DFT results

Formula	Space group	System	Method	Remark	Result
monoclinic gallia	-	Si_Ga-C_O associate, charge -1, on the O site with 4 Ga at 1.87 to 2.07 Å and the Ga site with 4 O at 1.84 to 1.87 Å	r²SCAN	-	average partial charge from Bader analysis of 3 oxygen atoms 3.5 Å away from the defect center -1.31 e
bare α-Al2O3(0001)	-	O atom (bonded to C, and to Al of the surface) of intact adsorbed acetic acid, coverage 0.73 per nm²	r²SCAN on r²SCAN+rVV10 geometries	at best metastable, as a reacted form is lower	Bader atomic charge q(O) in the electronic ground state -1.32 e
(101) surface of α-cristobalite SiO2 with a single-silanol density of 4.9 nm⁻²	-	surface O atom (bonded to H and Si, and to Hf of the adsorbate; level with the adsorbate-free surface's top heavy atom) beside the adsorbed product of the step O-Hf(NEtMe)3* + tBuOH → O-Hf(NEtMe)2(OtBu)* + HNEtMe (earlier: Hf(NEtMe)4 binds at O-H and loses NEtMe as HNEtMe), coverage 0.61 per nm²	r²SCAN on r²SCAN+rVV10 geometries	the product may have lower forms	Bader atomic charge q(O) in the electronic ground state -1.48 e; QTAIM charge of O in the presence of the core hole, including the hole's charge -0.92 e
hexagonal lanthanum(III) oxide	-	Si_La center, charge -1	r²SCAN	-	average partial charge from Bader analysis of 2 oxygen atoms 3.9 Å away from the defect center -1.36 e; Bader charge of one La atom 3.9 Å from the defect center 2.10 e; average partial charge from Bader analysis of 2 lanthanum atoms 4.0 Å away from the defect center 2.10 e
amorphous InGaZnO4 with 6.9 OH per nm²	-	surface O atom (bonded to 2 Ga and In, and to Zn of the adsorbate; 2.4 Å below the adsorbate-free surface's top heavy atom) beside intact adsorbed ZnCl2, coverage 0.86 per nm²	r²SCAN on r²SCAN+rVV10 geometries	one small patch, and a learned potential made the glass; the surface is metastable, as it has a lower form; a bond of the surface opens	Bader atomic charge q(O) in the electronic ground state -1.28 e; QTAIM charge of O in the presence of the core hole, including the hole's charge -0.81 e
zircon-type ZrSiO4	-	v_O-v_O associate, charge 0	r²SCAN	the vacancy's electrons may be shared out unevenly	average partial charge from Bader analysis of 4 oxygen atoms 3.8 Å away from the defect center -1.49 e; average partial charge from Bader analysis of 2 oxygen atoms 4.0 Å away from the defect center -1.49 e; average partial charge from Bader analysis of 2 silicon atoms 4.7 Å away from the defect center 3.18 e
monoclinic zirconium oxide	P21/c	F_O-Al_Zr associate, charge 0, on the O site with 3 Zr at 2.05 to 2.16 Å	r²SCAN	-	Bader charge of one O atom 3.0 Å from the defect center -1.44 e; Bader charge of one Zr atom 3.2 Å from the defect center 2.67 e; Bader charge of one O atom 3.3 Å from the defect center -1.36 e; Bader charge of one O atom 3.4 Å from the defect center -1.30 e; Bader charge of one O atom 3.6 Å from the defect center -1.35 e; Bader charge of one O atom 3.7 Å from the defect center -1.30 e
Mo(110)/a-SiO2/Mo(110) (+1.8 O/nm²)	-	O atom (bonded to 2 Si at 1.64 to 1.70 Å with an angle of 102°; 3.6 Å from the defect's centre; 3.2 Å into the amorphous SiO2 from the electrode's outer plane) at Cl on O's site (2.0 Å into the amorphous SiO2 from the electrode's outer plane) in a stack	r²SCAN	one small model of the interface; the stack has a lower, rebuilt form; includes a wider rearrangement of the stack; atoms move off their sites	net atomic charge of O from Bader analysis of the ground state -1.67 e; core-hole-induced increase in on-site electron occupation for bands within about 1 eV of E_F -0.03
gaseous trimethoxy(methyl)silane (SiMe(OMe)3)	-	O atom (bonded to C and Si; one of 3 alike), isolated molecule	r²SCAN on r²SCAN+rVV10 geometries	-	Bader atomic charge q(O) in the electronic ground state -1.38 e; QTAIM charge of O in the presence of the core hole, including the hole's charge -0.76 e; max–min spread in initial-state O 1s chemical shifts among like atoms 0.06 eV
W(001)/orthorhombic Hf0.5Zr0.5O2/W(001) stack with 6.0 extra O atoms per nm²	-	O atom (bonded to 2 Hf at 2.06 to 2.18 Å and 1 W at 2.09 Å; 2.0 Å from the defect's centre; 2.1 Å into the orthorhombic Hf0.5Zr0.5O2 from the electrode's outer plane that the polarization points away from) at an O vacancy (3.9 Å into the orthorhombic Hf0.5Zr0.5O2 from the electrode's outer plane that the polarization points away from) in a stack	r²SCAN	one small model of the interface; the stack has a lower, rebuilt form; includes a wider rearrangement of the stack	net atomic charge of O from Bader analysis of the ground state -1.31 e; core-hole-induced increase in on-site electron occupation for bands within about 1 eV of E_F -0.01
4H-carborundum	-	O_i-N_i associate, 4H polytype, charge -1, on the C site with 4 Si at 1.88 to 1.90 Å, atom: O with 1 C at 1.44 Å and 3 Si at 1.84 to 2.00 Å, part of the defect	r²SCAN	-	ground-state q_Bader(O) -1.46 e
monoclinic HfO2 (-111) surface after fluorination (18.3 × 10¹⁴ F atoms/cm²)	-	surface O atom (bonded to 3 Hf; 4.6 Å below the adsorbate-free surface's top heavy atom; one of 3 alike) beside reacted F2 (split into 2 × F (on Hf)), coverage 0.76 per nm²	r²SCAN on r²SCAN+rVV10 geometries	the surface is metastable, as it has a lower form; other products may be lower	Bader atomic charge q(O) in the electronic ground state -1.27 e; QTAIM charge of O in the presence of the core hole, including the hole's charge -0.77 e; max–min spread in initial-state O 1s chemical shifts among like atoms 0.30 eV
rock-salt magnesia	-	H_i-B_Mg associate, charge 0, atom: O with 5 Mg at 1.95 to 2.07 Å, 2.1 Å from the defect	r²SCAN	-	ground-state q_Bader(O) -1.63 e; Δq_Bader(O) relative to the pristine bulk 0.04 e
amorphous Al2O3 between Mo(110) electrodes	-	O atom (bonded to 4 Al at 1.82 to 2.08 Å; 3.1 Å into the amorphous Al2O3 from the electrode's outer plane) in a stack	r²SCAN	one small model of the interface; the stack has a lower, rebuilt form	net atomic charge of O from Bader analysis of the ground state -1.74 e; core-hole-induced increase in on-site electron occupation for bands within about 1 eV of E_F -0.01
one additional O atom incorporated in an amorphous Ta4N matrix	-	in one cell, at the highest saddle of the easiest endless path, with nearby atoms Ta 1.99, Ta 2.00, Ta 2.09 Å away	r²SCAN	a learned potential made the glass	Bader charge on O -1.30 e; partial atomic volume Ω_O (rough estimate) 9.1 Å³; max. host atom displacement (Ta moves most) 0.59 Å
clean CoSi2(111) surface with Si–Co–Si trilayer termination	-	O atom (in C2F3O; bonded to C, and to Si of the surface) of reacted CF3COOH (split into OH (on Co and Si) and C2F3O (on Co and Si)), coverage 0.91 per nm²	r²SCAN on r²SCAN+rVV10 geometries	other products may be lower	Bader atomic charge q(O) in the electronic ground state -1.31 e; QTAIM charge of O in the presence of the core hole, including the hole's charge -0.83 e; screening electrons gained by the adsorbate with the core hole (Bader count, which overstates charge transfer) 0.77